formula; symmetry; system; theory; remark; result
velikite (SnHgCu2S4); -; As_Hg center, sublattice concentration 1/4; r²SCAN+rVV10; doubtful; "net spin moment of the cell 0.189 μB; largest spin moment on one atom 0.046 μB"
triclinic Zn7Pt4Ba3; P-1; Zn_i (q = 0) center, 28-atom cell, chemical potentials of the pure elements; BEEF-vdW; doubtful: it includes the strain energy of another functional's geometry; defect formation energy 0.60 eV